We ran GGA-PBEsol on RbLi2O3 (Imm2) and found that its mean electronic relative permittivity is 2.649 and its long-wavelength refractive index (mean over directions) is 1.627.